- wurtzite GaN [P63mc], In on Ga's site, neutral: HSE06 hybrid DFT In–N interatomic distance (3 closest N neighbours) 2.09 angstrom, force constant k of the In–N stretch (3 nearest N atoms) 10.4 eV/Å², separation between indium and its 4th closest neighboring nitrogen atom 2.11 angstrom, k<sub>stretch</sub>(In–N) for the 4th nearest N 9.5 eV/Å²